Compound; Space group; Functional; Remark; Calculated bandgap [eV]; measured
titanium nitride Ti6N5; C2/m; r²SCAN; -; 0.00; -
LiNbO3-type ZnSnO3; -; r2SCANh; -; 3.00; band gap 3.4 eV
Na2C12(BH4); P3m1; r2SCAN+rVV10; -; 0.00; -
CrVO4-type InPO4; Cmcm; HSE06; -; 4.48; band gap 4.5 eV (orthorhombic)
lithium silver antimonide Li2AgSb; F-43m; HSE06; -; 0.84; -
PrLuO2I2; P4mm; HSE06; 4f levels left out; 4.11; -
GeSiSe3; P21/c; DD-r2SCANH with spin-orbit coupling; -; 2.64; -
Ba2HoGaSe5; Pnma; HSE06; 4f levels left out; 2.89; -
PrOI; P4/nmm; HSE06; 4f levels left out; 4.71; -
zinc beryllium tungsten nitride Zn2BeWN4; I-4; DD-r2SCANH with spin-orbit coupling; -; 3.83; -
magnesium titanium oxide Mg2Ti3O8; P63mc; HSE06; -; 4.39; -
CdGaON; Pca21; HSE06; -; 1.65; -
Cd3GeTe4; I-42m; HSE06 with spin-orbit coupling; -; 1.36; -
rubidium yttrium indium selenide RbY3In2Se6; P-1; HSE06; -; 1.72; -
ScZr3C3Br2; P2/m; r²SCAN; -; 0.00; -
α-NaFeO2-type SrHfN2; R-3m; HSE06; -; 1.17; -